## Sc2AuAl (P4/mmm)
vdW-DF3-opt1 results
E_f: -0.66 eV atom⁻¹

## Li2SrGeS3Se (Cm)
DFT-r2SCAN results
E_f: -1.42 eV atom⁻¹

## Li3AcSb2 (P-3m1)
N12-SX results
calculated minimum direct band gap: 0.965 eV
hole effective mass (harmonic mean over directions): 0.241 m0

## Zr₂AuGa₃ (R-3m, #166), +2.4% biaxial strain in the (11-20) plane
DFT-HSE06 results
average DOS within approximately ±0.2 eV of the Fermi level: 0.335 states/eV per atom